DFT results

Calculations on the recoil ejection of SiH from the surface of hydrogen-terminated silicon (111) surface with one H on each topmost atom (kick along the outward normal to the group SiH as a whole, which has 3 Si-Si bonds to the surface and whose Si lies 1.50 Å below the highest atom, 1.15 nm² cell at 0 K) with r²SCAN (remark: on a coarse k-mesh that may miss the band edges) yield a computed band-gap energy of the slab before the impulse is applied of 1.46 eV.
With r²SCAN, we obtain for the recoil ejection of O from the surface of bare wurtzite ZnO(10-10) (kick along the outward normal to the O atom, which has 3 O-Zn bonds to the surface and is outermost, 1.34 nm² cell at 0 K) (remark: on a coarse k-mesh that may miss the band edges) a computed band-gap energy of the slab before the impulse is applied of 1.25 eV.